Computed values

1. Ti$_{5}$MoZn$_{4}$(110) slab (space group P4/mmm, No. 123), 4.5 Å thick film: HISS work function 4.3 eV
2. CrPt$_{6}$Cu (space group Fm-3m, No. 225), neutral $\mathrm{Cr_{Cu}}$ defect, 32-atom supercell: r²SCAN (remark: doubtful) total spin magnetic moment of the cell 14.92 μB
3. half-Heusler YbPdBi(110) slab, 7.0 Å thick film: v2-sregTM work function 3.9 eV
4. Yb$_{2}$CN$_{2}$O$_{2}$ (space group P-3m1, No. 164), $\mathrm{Si_{C}}$ defect, 1 of 4 replaced: PBEsol substitution energy E$_{sub}$ 1.8 eV
5. CaOCl (space group C2/m, No. 12): vdW-DF-C09 formation energy per atom -2.5 eV atom⁻¹
6. Cd2ZnSSe2 (space group P3m1): HSE06 calculated largest energy gap near the Fermi level 1.607 eV, calculated ε(lowest unoccupied) − ε(highest occupied) 1.607 eV
7. Mg$_{2}$Pd(101) slab (space group I4/mcm, No. 140), 4.2 Å thick film: r²SCAN (remark: doubtful) work function 3.6 eV
8. cesium trifluorostannate (CsSnF$_{3}$) (space group Pnma, No. 62), (010) surface plane, 6.8 Å thick film: PBEsol calculated lowest direct band-gap energy E$_{dir}$ 2.646 eV
9. K$_{2}$MgH$_{3}$F(010) slab (space group Immm, No. 71), 10.1 Å thick film: PBEsol calculated lowest direct band-gap energy E$_{dir}$ 2.576 eV
10. CuPt-type PdAg, neutral $\mathrm{V_{Ag}}$ defect, Pd-rich environment, 32 atoms per supercell: LDA (remark: doubtful: it includes the strain energy of another functional's geometry) E$_{f}$ 1.7 eV
11. niobium(IV) selenide (NbSe$_{2}$) (space group P-6m2, No. 187), $\mathrm{Ir_{Nb}}$ defect (site 1 of 3), 1 of 12 replaced: LDA (remark: doubtful: it includes the strain energy of another functional's geometry) substitution energy E$_{sub}$ 1.6 eV
12. Mg3Pt12Ge (space group P4/mmm), Cd substituting for Mg (site 1 of 2), 1 in 6: LDA mean density of states in a window of roughly ±0.4 eV centred on E$_{F}$ 0.713 states/eV per atom
13. Mg$_{3}$TaPd$_{4}$(110) slab (space group P4/mmm, No. 123), 8.3 Å thick film: HSE12s mean density of states in a window of roughly ±0.2 eV centred on E$_{F}$ 0.445 states/eV per atom
14. Bi$_{3}$InSe$_{6}$ (space group Cm, No. 8), $\mathrm{Hf_{Bi}}$ defect (site 1 of 3), 1 of 9 replaced: r2SCAN+D3(BJ)-ATM (remark: doubtful) substitution energy E$_{sub}$ -2.3 eV
15. LaZnAsN (space group R3m): PET-OMat-S (machine-learned potential) elastic stiffness constant C$_{44}$ 31.41 GPa, Poisson's ratio from the Hill-averaged bulk and shear moduli 0.353, aggregate compressional wave velocity V$_{P}$ 4.046 km/s, S-wave velocity of the polycrystalline material 1.928 km/s, θ$_{D}$ from elastic constants 233.9 K
16. Hf$_{2}$SeS$_{3}$ (space group Pm, No. 6): PET-OMat-S+D3(BJ) (machine-learned potential) K$_{0}$ 39 GPa
17. W$_{4}$MoS$_{7}$Se$_{3}$ (space group Cm, No. 8), two-dimensional (2D) nanosheet, 1 ML: HSEsol+SOC calculated lowest direct band-gap energy E$_{dir}$ 1.949 eV
18. Ag$_{2}$CrGaF$_{8}$(010) slab (space group Cmmm, No. 65), 3.8 Å thick film: HSE06 VBM depth below vacuum 8.1 eV
19. copper monoxide (CuO) (space group I4/m, No. 87), (100) surface plane, 10.3 Å thick film: PBEsol calculated bandgap 0.0 eV
20. DyAgSb$_{2}$ (space group P4/nmm, No. 129): PBEsol (remark: doubtful) mean density of states in a window of roughly ±0.2 eV centred on E$_{F}$ 1.972 states/eV per atom
21. Sr$_{2}$Rh$_{3}$PdGe$_{4}$ (space group P-4m2, No. 115), neutral $\mathrm{V_{Ge}}$ defect (site 1 of 3), 30-atom supercell, referenced to the pure elements: HSE06 (remark: doubtful: it includes the strain energy of another functional's geometry) E$_{f}$ 1.7 eV
22. Fe$_{6}$ZrGe$_{4}$(0001) slab (space group R-3m, No. 166), 19.7 Å thick film: r²SCAN (remark: not the ground state) net spin moment 1.5 μ_B/atom
23. CdHg$_{2}$S$_{3}$(100) slab (space group Imm2, No. 44), 12.4 Å thick film: vdW-DF3-opt2 calculated bandgap 0.6 eV
24. OsInO$_{4}$ (space group P2$_{1}$/c, No. 14): PBEsol mean density of states in a window of roughly ±0.4 eV centred on E$_{F}$ 0.588 states/eV per atom, spin polarization near the Fermi level -4.26 %, maximum site-projected spin moment 0.325 μB